Formula; Symmetry; Theory; Remark; Magnetic moment [μB per atom]
MoFe2Pt3; No. 123; TM; -; 1.14
V3Co5; No. 65; PBEsol; -; 0.02
GdB2; P6/mmm; TASK; -; 2.53
Fe4Pt5Ni; No. 123; HISS; doubtful: the cells may be in different spin or electronic states, so their differences needn't come from the stated change; 1.59